r2SCAN run on Na2Er2B2TeO10 in P21/c finished: n-type DOS effective mass = 0.69 m0, N_c at 300 K = 1.4e+19 cm⁻³, energy separation to the next conduction band = 0.62 eV, hole mass = 14 m0, density-of-states mass m_d* for holes = 18 m0, 300 K effective density of valence-band states N_V = 1.9e+21 cm⁻³
r2SCAN run on As2 Ge2 Ta1 Ti1 in P4mm, No. 99 finished: smallest germanium–germanium separation d_min = 2.52 Å, minimum titanium–arsenic bond distance d_min = 2.69 Å, minimum tantalum–arsenic bond distance d_min = 2.72 Å